Within RPBE ΔSCF on r2SCAN+rVV10 geometries, a surface Ni atom (bonded to 6 Al and 4 Ni, and to I of the adsorbate; 0.1 Å below the adsorbate-free surface's top heavy atom; one of 2 alike) beside intact adsorbed SiH2I2 on NiAl(110) (clean surface) (coverage 1.08 per nm²) (remark: its lab check passed, but had no case like this; partly dissociated, with a bond stretched by over 18%) is found to have a Ni 2p3/2 core-level binding energy (CLBE, Fermi-level reference, aligned to one measured peak) of 852.64 eV and a XPS chemical shift of Ni 2p3/2 from the substrate component of -0.23 eV. A surface Ni atom (bonded to 6 Si, and to Ru of the adsorbate; 1.5 Å below the adsorbate-free surface's top heavy atom) beside reacted RuO4 (split into O3Ru (on Ni and Si) and O (on Si)) on clean NiSi(010) (Pnma setting, b the shortest axis) (coverage 0.89 per nm²) was studied in r2SCAN ΔSCF on r2SCAN+rVV10 geometries (remark: its lab check passed, but had no case like this; the thin slab distorts; the surface is metastable, as it has a lower form; its calibration, in a metal, may not carry over; other products may be lower), where its Ni 2p3/2 core-level binding energy (CLBE, Fermi-level reference, aligned to one measured peak) equals 853.48 eV.